Calculated properties

According to HSE06 hybrid DFT, a substitutional Te impurity complexed with a substitutional Se impurity (TeSi–SeSi) in Si-I (in its lowest form at each charge) (remark: a charge isn't stable at this strain) has a (+1/0) transition level above the valence band maximum under +2% biaxial (001) in-plane strain, for the lowest-energy orientation of 0.837 eV.